crystal; space group; system; theory; CBM depth below vacuum [eV]; expt.
ScSeCl; Pmmn; freestanding sheet, number of layers: 3; rVV10; 4.86; -
Ba2GeO2Te2 (0 1 0); P2_1/m; slab thickness = 12.8 Å; r2SCAN meta-GGA; 3.59; -
HfTiSSe3; C2/m; sheet, 1 layer; r2SCAN+D3(BJ); 5.48; -
YAuO (1 0 0); P4/nmm; slab thickness = 9.5 Å; SG4; 3.40; -
Ga4AlP3Sb2 (0 1 0); Cm; slab thickness = 4.0 Å; DFT (PBEsol); 3.76; -
AmCl3; P63/m; (0001) surface, 6.2 Å film; r2SCAN meta-GGA; 6.21; -
tellurobismuthite (Bi2Te3); -; freestanding sheet, number of layers: 2; rev-vdW-DF2; 4.70; Bi2Te3 (R-3m): electron affinity = 5.2 eV
Cs2AgRhF6 (1 1 0); Fm-3m; slab thickness = 6.2 Å; DFT (PBEsol); 4.09; -
PuOCl; P4/nmm; (100) surface, 7.9 Å film; r2SCAN meta-GGA; 2.79; -
In4AlAs3Sb2 (0 1 0); Cm; slab thickness = 8.7 Å; HSE06 hybrid DFT; 3.69; -
CuSiAsS; R3m; (11-20) surface, 9.4 Å film; HISS; 4.77; -
ScIn2N3; Immm; (010) surface, 7.0 Å film; SCAN+rVV10; 3.45; -